Simulation summary

Calculations on a Ga vacancy near the SiO2/GaN(1-100) interface (3.4 Å into the GaN from interface 2, at a site bonded to 4 N) with HISS (remark: one site in one model; the defect moves or rebonds away from this site; a broken-symmetry spin state; the same calculation in HSE06 missed its lab check) yield an effective correlation energy U (charge +2) of -0.85 eV and an effective correlation energy U (charge +1) of 0.92 eV.
With TASK, we obtain for H interstitial defect in the vicinity of the orthorhombic HfO2(100)/a-Al2O3 interface (3.6 Å into the amorphous Al2O3 from interface 1, bonded to 1 O at charge +1, bonded to 2 Al at charge -1) (remark: one site in one model; includes a wider rearrangement of the stack; the same calculation in HSE06 missed its lab check) an effective correlation energy U (charge 0) of -3.59 eV.
With TASK, we obtain for an As-site vacancy near the interface of Al2O3 atop As-terminated GaAs(001) (9.4 Å into the GaAs from interface 1, the upper As-terminated (001) face of GaAs against Al2O3, at a site bonded to 4 Ga) (remark: one site in one model; the same calculation in HSE06 missed its lab check) an effective correlation energy U (charge +2) of -0.48 eV, an effective correlation energy U (charge +1) of 1.23 eV and an effective correlation energy U (charge 0) of -0.30 eV.
Calculations on an O vacancy near the interface of HfO2 on GaAs(110) (3.2 Å into the amorphous HfO2 from interface 1, the upper (110) face of GaAs against HfO2, at a site bonded to 4 Hf) with r2SCAN (remark: one site in one model; a lower structure may be missing; the same calculation in HSE06 missed its lab check) yield an effective correlation energy U (charge +1) of 0.13 eV.
With HSE06, we obtain for Si_C near the nitrided SiO2/4H-SiC(11-20) interface (2.1 Å into the 4H-SiC from interface 2, at a site bonded to 4 Si) (remark: one site in one model; this method missed its lab check) an effective correlation energy U (charge +1) of 0.28 eV.
Calculations on a near-interface V_Ge at pseudomorphic Ge on the (001) face of Si (2.2 Å into the Ge from interface 1, at a site bonded to 4 Ge) with r2SCAN (remark: one site in one model; the same calculation in HSE06 missed its lab check) yield an effective correlation energy U (charge -1) of 0.23 eV.
Calculations on interstitial O near the interface of Al2O3 on Al0.25Ga0.75N(0001) (0.9 Å into the amorphous Al2O3 from interface 1, the Ga face, (0001), of Al0.25Ga0.75N against Al2O3, bonded to 3 Al at charge +1, bonded to 3 Al at charge -2) with TASK (remark: one site in one model; the defect moves or rebonds away from this site; its depth differs with its charge; the same calculation in HSE06 missed its lab check) yield an effective correlation energy U (charge 0) of 0.96 eV.
Calculations on an O vacancy near the interface of a-Al2O3 on In2O3(001) in the bixbyite (Ia-3) structure (5.1 Å into the amorphous Al2O3 from interface 2, at a site bonded to 3 Al) with r2SCAN (remark: one site in one model; a nearby site is lower; a lower state of another sort isn't counted; the defect moves or rebonds away from this site; a lower structure may be missing; the same calculation in HSE06 missed its lab check) yield an effective correlation energy U (charge +1) of -0.74 eV.
Calculations on hydrogen interstitial close to the amorphous La2O3/amorphous SiO2 interface (3.5 Å into the amorphous SiO2 from interface 2, bonded to 1 O at charge +1, bonded to 1 Si at charge -1) with HISS (remark: one site in one model; includes a wider rearrangement of the stack; its depth differs with its charge; the same calculation in HSE06 missed its lab check) yield an effective correlation energy U (charge 0) of -3.08 eV.
Calculations on interstitial Si near the interface of SiO2 on Si3N4 (2.3 Å into the amorphous Si3N4 from interface 1, bonded to 2 N at charge +2, bonded to 1 N + 3 Si at charge -2) with HSE06 (remark: one site in one model; its rebonding leaves an atom further out short of a bond; not converged with the cell's size; this method missed its lab check) yield an effective correlation energy U (charge +1) of 1.67 eV.
Calculations on N on Si's site near the interface of pseudomorphic Si0.75Ge0.25 on Si(001) (7.2 Å into the Si from interface 1, at a site bonded to 4 Si) with HSE06 (remark: one site in one model; this method missed its lab check) yield an effective correlation energy U (charge 0) of 0.44 eV.
Calculations on V_Si near the interface of HfO2/SiO2 on Si(110) (2.8 Å into the Si from interface 1, the upper (110) face of Si against SiO2, at a site bonded to 4 Si) with TASK (remark: one site in one model; includes a wider rearrangement of the stack; not converged with the cell's size; the same calculation in HSE06 missed its lab check) yield an effective correlation energy U (charge +1) of -0.64 eV.
Calculations on (O2)_i in a-InZnO (In:Zn = 2:1) (mean over sites beside voids) with DD-PBE0 (remark: a learned potential made the glass; not checked against measurements, and a related check on crystals missed) yield an effective correlation energy U of 0.32 eV.
Calculations on interstitial H near the interface of Si3N4 on Si(111) (0.9 Å into the amorphous Si3N4 from interface 1, bonded to 1 N at charge +1, bonded to 1 N at charge -1) with r2SCAN (remark: one site in one model; the H stays a proton, with its electrons on the stack's own atoms; the same calculation in HSE06 missed its lab check) yield an effective correlation energy U (charge 0) of -0.64 eV.
Calculations on substitutional Ga on the Si site near the interface of SiO2 on the polar faces of Al0.25Ga0.75N (2.0 Å into the amorphous SiO2 from interface 2, the N face, (000-1), of Al0.25Ga0.75N against SiO2, at a site bonded to 1 N + 3 O) with HISS (remark: one site in one model; not converged with the cell's size; a broken-symmetry spin state; the same calculation in HSE06 missed its lab check) yield an effective correlation energy U (charge 0) of 1.45 eV.
Calculations on interstitial O near the interface of amorphous Al2O3 on amorphous In3GaZn2O8 (6.2 Å into the amorphous In3GaZn2O8 from interface 2, bonded to 1 In + 2 O at charge +2, bonded to 2 In + 1 Zn at charge -2) with r2SCAN (remark: one site in one model; the defect moves or rebonds away from this site; its depth differs with its charge; the same calculation in HSE06 missed its lab check) yield an effective correlation energy U (charge 0) of 0.51 eV.